Simulation summary

SiO2 on the (0001) and (000-1) surfaces of 4H-SiC, Si atom (bonded to 3 O at 1.61 to 1.66 Å and 1 Si at 2.41 Å; 1.3 Å from the defect's centre; 3.6 Å into the amorphous SiO2 from the interface at the Si face (0001) of 4H-SiC) at an O vacancy (charge +2; 2.7 Å into the amorphous SiO2 from the interface at the Si face (0001) of 4H-SiC) in a stack; PBEsol ΔSCF on HSE06 geometries (remark: atoms' shifts narrowly missed their lab check; one small model of the interface; the frozen core made Si's shifts 12% too large in test molecules; not converged with the cell's size); core-level Si 2p binding-energy shift (relative to the same atom without the defect): -0.19 eV; initial-state part of the Si 2p shift (relative to the same atom without the defect): 0.29 eV
SiO2/GaN stack with interfaces on the polar GaN faces, Si atom (bonded to 2 O at 1.64 to 1.67 Å, 1 N at 1.79 Å and 1 Ga at 2.48 Å; 1.4 Å from the defect's centre; 1.1 Å into the amorphous SiO2 from the interface at the N face (000-1) of GaN) at an O vacancy (charge 0; 1.7 Å into the amorphous SiO2 from the interface at the N face (000-1) of GaN) in a stack; HSE06 ΔSCF (remark: atoms' shifts narrowly missed their lab check; one small model of the interface; the frozen core made Si's shifts 12% too large in test molecules); core-level Si 2p binding-energy shift (relative to the mean line inside the amorphous SiO2 without the defect): -1.04 eV
Si4O5N2/Si(001), Si atom (bonded to 2 O at 1.62 to 1.67 Å and 1 N at 1.75 Å; 1.4 Å from the defect's centre; 3.4 Å into the amorphous Si4O5N2 from the interface) at an O vacancy (charge 0; 4.7 Å into the amorphous Si4O5N2 from the interface) in a stack; r2SCAN ΔSCF on HSE06 geometries (remark: atoms' shifts narrowly missed their lab check; one small model of the interface; a final state kept from drawing electrons into an empty level; the frozen core made Si's shifts 12% too large in test molecules); core-level Si 2p binding-energy shift (relative to the same atom without the defect): -0.84 eV
HfO2/SiO2 on Si0.75Ge0.25(001) strained to Si, Si atom (bonded to 1 H at 1.48 Å, 2 Si at 2.32 to 2.33 Å and 1 Ge at 2.38 Å; bonded to the added H; 1.6 Å into the Si0.75Ge0.25 from the Si0.75Ge0.25/SiO2 interface at the channel's upper face) at a Si vacancy with added 3 H (charge 0; spin moment 1 μB; 2.9 Å into the Si0.75Ge0.25 from the Si0.75Ge0.25/SiO2 interface at the channel's upper face) in a stack; r2SCAN ΔSCF on HSE06 geometries (remark: atoms' shifts narrowly missed their lab check; one small model of the interface; the alloy is an ordered stand-in; the mean of any spin-split line; the frozen core made Si's shifts 12% too large in test molecules); core-level Si 2p binding-energy shift (relative to the mean line inside the Si0.75Ge0.25 without the defect): -0.09 eV